Simulation summary

With ωB97M-V/SMD//B3LYP-D4, we obtain for the splitting of the Si–O linkage of Si(NH2)(OH)2-OSiH3 (a molecular model of silicon oxynitride) by the OH⁻ anion in aqueous media (3 additional explicit H₂O, etchant at 1 mol L⁻¹, associative reaction path) (remark: this method missed its lab check; the change with temperature is unreliable) a Gibbs free energy of activation ΔG‡ at 80 °C for the greatest climb from the reactants or any previously reached minimum of 49.1 kJ/mol and a log10 of the Eyring rate constant per bond (s⁻¹) at 80 °C and 1 M etchant of 5.6. With ωB97M-V/SMD//B3LYP-D4, we obtain for the aqueous cleavage of the Al-O bond of Al(OH)2(H2O)-OSi(OH)3 (a cluster model of a silicate of Al) by water (microsolvated by 3 additional waters, hydrolysis in pure water) (remark: this method missed its lab check; the change with temperature is unreliable; the metal has fewer neighbors than in many solids, so may react far more easily than its film; the metal may hold too few waters; ωB97M-V's barriers on metals are below measured ones; forms with a further bridge, which can be much lower, were left out) a Gibbs free energy of activation ΔG‡ at 80 °C for the greatest climb from the reactants or any previously reached minimum of 41.0 kJ/mol, a log10(k_Eyring/s⁻¹) per bond at 80 °C in pure water of 6.8, a Gibbs free energy of activation ΔG‡ at 160 °C for the greatest climb from the reactants or any previously reached minimum of 53.9 kJ/mol and a log10(k_Eyring/s⁻¹) per bond at 160 °C in pure water of 6.5. Calculations on aqueous Ge-O scission with HF as the etching species (Ge(OH)3-OSiH3 cluster for SiGe oxide) (3 additional explicit H₂O, etchant at 1 mol L⁻¹, associative reaction path) with ωB97M-V/SMD//B3LYP-D4 (remark: this method missed its lab check; the change with temperature is unreliable) yield a Gibbs free energy of activation ΔG‡ at 80 °C for the greatest climb from the reactants or any previously reached minimum of 46.2 kJ/mol and a log10 of the Eyring rate constant per bond (s⁻¹) at 80 °C and 1 M etchant of 6.0. With ωB97M-V/SMD//B3LYP-D4, we obtain for the aqueous cleavage of the Si-O bond of Si(OH)3-OCH3 (a cluster model of deposited SiO2) by OH⁻ (3 further explicit waters, etchant at 1 mol/L, associative path) (remark: this method missed its lab check; the change with temperature is unreliable) a Gibbs free energy of activation ΔG‡ at 80 °C for the greatest climb from the reactants or any previously reached minimum of 49.1 kJ/mol and a log10 of the Eyring rate constant per bond (s⁻¹) at 80 °C and 1 M etchant of 5.6. Calculations on the aqueous cleavage of the In-O bond of In(OH)2(H2O)-OIn(OH)2(H2O) (a cluster model of In2O3) by acid hydrolysis with H3O⁺ (3 further explicit waters, etchant at 1 mol/L, hydrolysis) with ωB97M-V/SMD//B3LYP-D4 (remark: this method missed its lab check; the change with temperature is unreliable; the metal has fewer neighbors than in many solids, so may react far more easily than its film; the metal may hold too few waters; ωB97M-V's barriers on metals are below measured ones; forms with a further bridge, which can be much lower, were left out) yield a Gibbs free energy of activation ΔG‡ at 80 °C for the greatest climb from the reactants or any previously reached minimum of 52.8 kJ/mol, a log10 of the Eyring rate constant per bond (s⁻¹) at 80 °C and 1 M etchant of 5.1, a Gibbs free energy of activation ΔG‡ at 160 °C for the greatest climb from the reactants or any previously reached minimum of 54.4 kJ/mol and a log10 of the Eyring rate constant per bond (s⁻¹) at 160 °C and 1 M etchant of 6.4. With ωB97M-V/SMD//B3LYP-D4, we obtain for the aqueous cleavage of the Si-N bond of Si(OH)3-N(CH3)2 (a cluster model of SiCN) by OH⁻ (3 further explicit waters, etchant at 1 mol/L, associative path) (remark: this method missed its lab check; the change with temperature is unreliable; ωB97M-V's Si-N barriers are far below those from measured etch rates) a Gibbs free energy of activation ΔG‡ at 80 °C for the greatest climb from the reactants or any previously reached minimum of 53.4 kJ/mol and a log10 of the Eyring rate constant per bond (s⁻¹) at 80 °C and 1 M etchant of 5.0. With ωB97M-V/SMD//B3LYP-D4, we obtain for the aqueous-phase reaction of OH⁻ with SiH(SiH3)2-SiH3 (Si cluster model) that breaks the Si-Si bond (3 additional explicit H₂O, etchant at 1 mol L⁻¹, associative reaction path) (remark: this method missed its lab check; the change with temperature is unreliable) a Gibbs free energy of activation ΔG‡ at 80 °C for the greatest climb from the reactants or any previously reached minimum of 73.4 kJ/mol and a log10 of the Eyring rate constant per bond (s⁻¹) at 80 °C and 1 M etchant of 2.0. With ωB97M-V/SMD//B3LYP-D4, we obtain for the aqueous cleavage of the Si-H bond of Si(OSiH3)3-H (a cluster model of silicon's native oxide) by HF2⁻ (3 further explicit waters, etchant at 1 mol/L, associative path) (remark: this method missed its lab check; the change with temperature is unreliable) a Gibbs free energy of activation ΔG‡ at 80 °C for the greatest climb from the reactants or any previously reached minimum of 89.2 kJ/mol and a log10 of the Eyring rate constant per bond (s⁻¹) at 80 °C and 1 M etchant of -0.3. With ωB97M-V/SMD//B3LYP-D4, we obtain for the Si–N scission of a water-solvated silicon nitride cluster (Si(NH2)2(OH)-NHSiH3) by HF in combination with the H3O⁺ cation (associative reaction path, 1 M etchant as a preformed complex, 3 added explicit waters) (remark: this method missed its lab check; the change with temperature is unreliable; probably overstates the barrier, as another protonated group would leave first; ωB97M-V's Si-N barriers are far below those from measured etch rates) a Gibbs free energy of activation ΔG‡ at 80 °C for the greatest climb from the reactants or any previously reached minimum of 35.1 kJ/mol and a log₁₀(k_TST/s⁻¹) per bond (80 °C, [preassociated etchant] = 1 M) of 7.7. With ωB97M-V/SMD//B3LYP-D4, we obtain for the aqueous oxidation of the Si-C bond of Si(OH)3-CH2SiH3 (a cluster model of SiC or SiCO) by HO2⁻ (extra explicit H2O: 3, etchant: 1 mol/L, reaction type: multistep oxidation) (remark: this method missed its lab check; the change with temperature is unreliable; probably too high, as this functional overestimates saddles with a long O-O bond) a Gibbs free energy of activation ΔG‡ at 80 °C for the greatest climb from the reactants or any previously reached minimum of 126.5 kJ/mol and a log10 of the Eyring rate constant per bond (s⁻¹) at 80 °C and 1 M etchant of -5.8. Calculations on the aqueous oxidation of the Si-Si bond of Si(SiH3)2(OH)-SiH3 (a cluster model of silicon) by HO2⁻ (2 further explicit waters, etchant at 1 mol/L, multistep oxidation) with ωB97M-V/SMD//B3LYP-D4 (remark: this method missed its lab check; the change with temperature is unreliable) yield a Gibbs free energy of activation ΔG‡ at 80 °C for the greatest climb from the reactants or any previously reached minimum of 28.1 kJ/mol and a log10 of the Eyring rate constant per bond (s⁻¹) at 80 °C and 1 M etchant of 8.7. With ωB97M-V/SMD//B3LYP-D4, we obtain for the wet-etch step in which liquid water breaks the Si-C bond of Si(OH)3-CH(SiH3)2 (cluster model for SiC or SiCO) (3 additional explicit water molecules, pure water, associative mechanism) (remark: this method missed its lab check; the change with temperature is unreliable) a Gibbs free energy of activation ΔG‡ at 80 °C for the greatest climb from the reactants or any previously reached minimum of 162.4 kJ/mol, a log10(k_Eyring/s⁻¹) per bond at 80 °C in pure water of -11.1, a Gibbs free energy of activation ΔG‡ at 160 °C for the greatest climb from the reactants or any previously reached minimum of 176.3 kJ/mol and a log10(k_Eyring/s⁻¹) per bond at 160 °C in pure water of -8.3. Calculations on the aqueous cleavage of the In-O bond of In(OH)2(H2O)-OGa(OH)2(H2O) (a cluster model of an oxide of In, Ga, Zn or Sn, such as IGZO or ITO) by HF with H3O⁺ (3 extra explicit H2O, [preassociated etchant] = 1 M, via initial coordination of the entering group to the metal) with ωB97M-V/SMD//B3LYP-D4 (remark: this method missed its lab check; the change with temperature is unreliable; the metal has fewer neighbors than in many solids, so may react far more easily than its film; the metal may hold too few waters; ωB97M-V's barriers on metals are below measured ones; forms with a further bridge, which can be much lower, were left out) yield a Gibbs free energy of activation ΔG‡ at 80 °C for the greatest climb from the reactants or any previously reached minimum of 57.8 kJ/mol and a log₁₀(k_TST/s⁻¹) per bond (80 °C, [preassociated etchant] = 1 M) of 4.3. Calculations on the aqueous cleavage of the Sb-O bond of Sb(OH)2-OSb(OH)2 (a cluster model of the native oxide of a III-V compound of Sb) by HF with H3O⁺ (associative reaction path, 1 M etchant as a preformed complex, 3 added explicit waters) with ωB97M-V/SMD//B3LYP-D4 (remark: this method missed its lab check; the change with temperature is unreliable; rough, as its top isn't a saddle) yield a Gibbs free energy of activation ΔG‡ at 80 °C for the greatest climb from the reactants or any previously reached minimum of 28.5 kJ/mol and a log₁₀(k_TST/s⁻¹) per bond (80 °C, [preassociated etchant] = 1 M) of 8.6. Calculations on the aqueous cleavage of the Ga-O bond of Ga(OH)F(H2O)-OGa(OH)2(H2O) (a cluster model of Ga2O3) by HCl (3 further explicit waters, etchant at 1 mol/L, its parts already together, a path on which the metal first binds the new group) with ωB97M-V/SMD//B3LYP-D4 (remark: this method missed its lab check; the change with temperature is unreliable; the metal has fewer neighbors than in many solids, so may react far more easily than its film; the metal may hold too few waters; ωB97M-V's barriers on metals are below measured ones; forms with a further bridge, which can be much lower, were left out) yield a Gibbs free energy of activation ΔG‡ at 80 °C for the greatest climb from the reactants or any previously reached minimum of 42.4 kJ/mol and a log₁₀(k_TST/s⁻¹) per bond (80 °C, [preassociated etchant] = 1 M) of 6.6. Calculations on the H3O⁺-promoted hydrolysis of the Si–N bond of the Si3N4 model cluster Si(NHSiH3)2(OH)-NHSiH3 in water (3 additional explicit H₂O, etchant at 1 mol L⁻¹, associative reaction path) with ωB97M-V/SMD//B3LYP-D4 (remark: this method missed its lab check; the change with temperature is unreliable; ωB97M-V's Si-N barriers are far below those from measured etch rates) yield a Gibbs free energy of activation ΔG‡ at 80 °C for the greatest climb from the reactants or any previously reached minimum of 58.2 kJ/mol, a log10 of the Eyring rate constant per bond (s⁻¹) at 80 °C and 1 M etchant of 4.3, a Gibbs free energy of activation ΔG‡ at 160 °C for the greatest climb from the reactants or any previously reached minimum of 73.8 kJ/mol and a log10 of the Eyring rate constant per bond (s⁻¹) at 160 °C and 1 M etchant of 4.1. Calculations on the water-induced splitting of the Si–N linkage of SiF3-NH2 (a molecular model of silicon nitride) in aqueous media (3 additional explicit water molecules, pure water, associative mechanism) with ωB97M-V/SMD//B3LYP-D4 (remark: this method missed its lab check; the change with temperature is unreliable; ωB97M-V's Si-N barriers are far below those from measured etch rates) yield a Gibbs energy of activation at 80 °C taken as the largest increase from the reactants or any preceding minimum on or off the reaction path of 34.4 kJ/mol, a log10(k_Eyring/s⁻¹) per bond at 80 °C in pure water of 7.8, a Gibbs energy of activation at 160 °C taken as the largest increase from the reactants or any preceding minimum on or off the reaction path of 41.3 kJ/mol and a log10(k_Eyring/s⁻¹) per bond at 160 °C in pure water of 8.0. With ωB97M-V/SMD//B3LYP-D4, we obtain for the breaking of the Si-N bond by HF2⁻(aq) in SiN_x modeled as the cluster Si(NH2)F2-NHSiH3 (3 additional explicit H₂O, etchant at 1 mol L⁻¹, associative reaction path) (remark: this method missed its lab check; the change with temperature is unreliable; ωB97M-V's Si-N barriers are far below those from measured etch rates) a Gibbs free energy of activation ΔG‡ at 80 °C for the greatest climb from the reactants or any previously reached minimum of 40.7 kJ/mol and a log10 of the Eyring rate constant per bond (s⁻¹) at 80 °C and 1 M etchant of 6.9. With ωB97M-V/SMD//B3LYP-D4, we obtain for In-N bond breaking by HF(aq) in InN modeled as an In(OH)F(H2O)-NHIn(OH)2(H2O) cluster (3 added explicit waters, c(etchant) = 1 mol/L, via initial addition of the new group to the metal) (remark: this method missed its lab check; the change with temperature is unreliable; the metal has fewer neighbors than in many solids, so may react far more easily than its film; the metal may hold too few waters; ωB97M-V's barriers on metals are below measured ones; forms with a further bridge, which can be much lower, were left out) a Gibbs free energy of activation ΔG‡ at 80 °C for the greatest climb from the reactants or any previously reached minimum of 60.0 kJ/mol and a log10 of the Eyring rate constant per bond (s⁻¹) at 80 °C and 1 M etchant of 4.0. With ωB97M-V/SMD//B3LYP-D4, we obtain for the reaction in water in which the HO2⁻ anion oxidizes the Si–H bond of SiF3-H (extra explicit H2O: 3, etchant: 1 mol/L, reaction type: multistep oxidation) (remark: this method missed its lab check; the change with temperature is unreliable; probably too high, as this functional overestimates saddles with a long O-O bond) a Gibbs energy of activation at 80 °C taken as the largest increase from the reactants or any preceding minimum on or off the reaction path of 85.4 kJ/mol and a log10 of the Eyring rate constant per bond (s⁻¹) at 80 °C and 1 M etchant of 0.2. With ωB97M-V/SMD//B3LYP-D4, we obtain for Ge-Ge cleavage by HF2⁻(aq) in SiGe modeled as the GeH(SiH3)2-GeH3 cluster (3 extra explicit H2O, [etchant] = 1 M, direct route, no adduct) (remark: this method missed its lab check; the change with temperature is unreliable; ωB97M-V's barriers for Ge and SiGe are far above those from measured etch rates) a Gibbs free energy of activation ΔG‡ at 80 °C for the greatest climb from the reactants or any previously reached minimum of 169.3 kJ/mol and a log10 of the Eyring rate constant per bond (s⁻¹) at 80 °C and 1 M etchant of -12.2. With ωB97M-V/SMD//B3LYP-D4, we obtain for the aqueous cleavage of the B-O bond of BF2-OSi(OH)3 (a cluster model of borosilicate glass) by F⁻ (3 further explicit waters, etchant at 1 mol/L, associative path) (remark: this method missed its lab check; the change with temperature is unreliable; a lower path may exist) a Gibbs energy of activation at 80 °C taken as the largest increase from the reactants or any preceding minimum on or off the reaction path of 132.3 kJ/mol and a log10 of the Eyring rate constant per bond (s⁻¹) at 80 °C and 1 M etchant of -6.7. Calculations on the aqueous cleavage of the Si-O bond of Si(CH3)2(OSi(CH3)3)-OSi(CH3)3 by OH⁻ (3 additional explicit H₂O, etchant at 1 mol L⁻¹, associative reaction path) with ωB97M-V/SMD//B3LYP-D4 (remark: this method missed its lab check; the change with temperature is unreliable) yield a Gibbs free energy of activation ΔG‡ at 80 °C for the greatest climb from the reactants or any previously reached minimum of 99.4 kJ/mol and a log10 of the Eyring rate constant per bond (s⁻¹) at 80 °C and 1 M etchant of -1.8. With ωB97M-V/SMD//B3LYP-D4, we obtain for water attack on SiH(OH)2–OSiH3 (molecular model of hydridosilsesquioxane) in the aqueous phase with cleavage of the Si–O bond (3 additional explicit water molecules, pure water, associative mechanism) (remark: this method missed its lab check; the change with temperature is unreliable) a Gibbs free energy of activation ΔG‡ at 80 °C for the greatest climb from the reactants or any previously reached minimum of 92.9 kJ/mol, a log10(k_Eyring/s⁻¹) per bond at 80 °C in pure water of -0.9, a Gibbs free energy of activation ΔG‡ at 160 °C for the greatest climb from the reactants or any previously reached minimum of 108.7 kJ/mol and a log10(k_Eyring/s⁻¹) per bond at 160 °C in pure water of -0.2.